{"formula": "PdAl", "sg": "P213", "xc": "HSE06", "remark": "not checked against measurements", "Fermi surface area summed over both spins [Å⁻²]": 16.8, "mean Fermi velocity [×10⁵ m/s]": 7.68, "density of states at the Fermi level [states/(eV atom)]": 0.219}
{"formula": "beta′-MgAg", "xc": "HSE06", "remark": "not checked against measurements", "Fermi surface area summed over both spins [Å⁻²]": 33.3, "mean Fermi velocity [×10⁵ m/s]": 15.3, "density of states at the Fermi level [states/(eV atom)]": 0.250}
{"formula": "rock-salt TaN", "xc": "PBEsol", "remark": "not checked against measurements; the lattice has imaginary phonons at 295 K in one or more functionals", "Fermi surface area summed over both spins [Å⁻²]": 66.7, "mean Fermi velocity [×10⁵ m/s]": 11.3, "density of states at the Fermi level [states/(eV atom)]": 0.391}
{"formula": "alpha-MoSi2", "sg": "I4/mmm", "xc": "PBEsol", "remark": "not checked against measurements", "Fermi surface area summed over both spins [Å⁻²]": 5.96, "mean Fermi velocity [×10⁵ m/s]": 6.16, "density of states at the Fermi level [states/(eV atom)]": 0.0819}
{"formula": "NbRh", "sg": "P2/m", "xc": "r2SCAN", "remark": "not checked against measurements; the lattice has imaginary phonons at 295 K in one or more functionals", "Fermi surface area summed over both spins [Å⁻²]": 39.3, "mean Fermi velocity [×10⁵ m/s]": 4.76, "density of states at the Fermi level [states/(eV atom)]": 0.957}
{"formula": "Li2AgIn", "sg": "F-43m", "xc": "HSE06", "remark": "not checked against measurements", "Fermi surface area summed over both spins [Å⁻²]": 31.4, "mean Fermi velocity [×10⁵ m/s]": 12.4, "density of states at the Fermi level [states/(eV atom)]": 0.285}
{"formula": "Mg2Ni3Si", "sg": "R-3m", "xc": "HSE06", "remark": "not checked against measurements; this method has a lower state, which isn't used", "Fermi surface area summed over both spins [Å⁻²]": 18.6, "mean Fermi velocity [×10⁵ m/s]": 7.40, "density of states at the Fermi level [states/(eV atom)]": 0.256}
{"formula": "Heusler AgAuZn2", "xc": "HSE06", "remark": "not checked against measurements", "Fermi surface area summed over both spins [Å⁻²]": 36.0, "mean Fermi velocity [×10⁵ m/s]": 16.7, "density of states at the Fermi level [states/(eV atom)]": 0.209}
{"formula": "antifluorite Rh2As", "xc": "LAK", "remark": "not checked against measurements", "Fermi surface area summed over both spins [Å⁻²]": 29.6, "mean Fermi velocity [×10⁵ m/s]": 8.43, "density of states at the Fermi level [states/(eV atom)]": 0.342}
{"formula": "LiIrAl2", "sg": "Fm-3m", "xc": "TASK", "remark": "not checked against measurements", "Fermi surface area summed over both spins [Å⁻²]": 36.1, "mean Fermi velocity [×10⁵ m/s]": 9.63, "density of states at the Fermi level [states/(eV atom)]": 0.348}
{"formula": "MgIn3", "sg": "Pm-3m", "xc": "r2SCAN with spin–orbit coupling", "remark": "not checked against measurements", "Fermi surface area summed over both spins [Å⁻²]": 31.2, "mean Fermi velocity [×10⁵ m/s]": 15.1, "density of states at the Fermi level [states/(eV atom)]": 0.323}
{"formula": "Ni2In3", "sg": "P-3m1", "xc": "r2SCAN", "remark": "not checked against measurements", "Fermi surface area summed over both spins [Å⁻²]": 20.9, "mean Fermi velocity [×10⁵ m/s]": 7.99, "density of states at the Fermi level [states/(eV atom)]": 0.315}
{"formula": "B2 ScAl", "sg": "Pm-3m", "xc": "r2SCAN with spin–orbit coupling", "remark": "not checked against measurements", "Fermi surface area summed over both spins [Å⁻²]": 15.6, "mean Fermi velocity [×10⁵ m/s]": 5.40, "density of states at the Fermi level [states/(eV atom)]": 0.357}
{"formula": "PdBi", "sg": "P63/mmc", "xc": "LAK", "remark": "not checked against measurements", "Fermi surface area summed over both spins [Å⁻²]": 29.2, "mean Fermi velocity [×10⁵ m/s]": 10.8, "density of states at the Fermi level [states/(eV atom)]": 0.397}
{"formula": "L21 ScNi2In", "xc": "r2SCAN with spin–orbit coupling", "remark": "not checked against measurements", "Fermi surface area summed over both spins [Å⁻²]": 33.2, "mean Fermi velocity [×10⁵ m/s]": 5.38, "density of states at the Fermi level [states/(eV atom)]": 0.586}
{"formula": "CaCu5", "sg": "P6/mmm", "xc": "HSE06", "remark": "not checked against measurements", "Fermi surface area summed over both spins [Å⁻²]": 31.8, "mean Fermi velocity [×10⁵ m/s]": 10.7, "density of states at the Fermi level [states/(eV atom)]": 0.287}